First-principles data

At the DFT (r2SCAN) level, calcium scandium sulfide (CaSc<sub>5</sub>S<sub>6</sub>) in C2/m shows a reflectance at a wavelength of 450 nm of 4 %, a reflectance at a wavelength of 550 nm of 53 %, a reflectance at a wavelength of 633 nm of 72 % and a reflectance at a wavelength of 650 nm of 75 %. At the DFT (r2SCAN) level, Sc3TiCo4 in P4/mmm shows a reflectance at a wavelength of 450 nm of 52 %, a reflectance at a wavelength of 550 nm of 50 %, a reflectance at a wavelength of 633 nm of 46 % and a reflectance at a wavelength of 650 nm of 45 %. According to DFT (r2SCAN), the Ti-Co-Al compound TiCoAl in Pnma has a reflectance at a wavelength of 450 nm of 56 %, a reflectance at a wavelength of 550 nm of 57 %, a reflectance at a wavelength of 633 nm of 61 % and a reflectance at a wavelength of 650 nm of 61 %. At the DFT (r2SCAN) level, HfNiGa2 in I4mm shows a reflectance at a wavelength of 450 nm of 52 %, a reflectance at a wavelength of 550 nm of 52 %, a reflectance at a wavelength of 633 nm of 52 % and a reflectance at a wavelength of 650 nm of 53 %. At the DFT (r2SCAN) level, the Mg-Rh-In compound Mg<sub>2</sub>RhIn<sub>2</sub> in Ibam shows a reflectance at a wavelength of 450 nm of 63 %, a reflectance at a wavelength of 550 nm of 68 %, a reflectance at a wavelength of 633 nm of 66 % and a reflectance at a wavelength of 650 nm of 67 %. According to DFT (r2SCAN), the Sc-Fe-Pd compound Sc<sub>3</sub>FePd<sub>2</sub> in P4/mmm has a reflectance at a wavelength of 450 nm of 40 %, a reflectance at a wavelength of 550 nm of 46 %, a reflectance at a wavelength of 633 nm of 55 % and a reflectance at a wavelength of 650 nm of 58 %. According to DFT (r2SCAN), the Mg-Ta-Ru compound MgTaRu<sub>2</sub> in P4/mmm has a reflectance at a wavelength of 450 nm of 55 %, a reflectance at a wavelength of 550 nm of 51 %, a reflectance at a wavelength of 633 nm of 48 % and a reflectance at a wavelength of 650 nm of 47 %. At the DFT (r2SCAN) level, the Y-Cu-Ag compound Y<sub>2</sub>CuAg in P4/mmm shows a reflectance at a wavelength of 450 nm of 34 %, a reflectance at a wavelength of 550 nm of 39 %, a reflectance at a wavelength of 633 nm of 48 % and a reflectance at a wavelength of 650 nm of 53 %.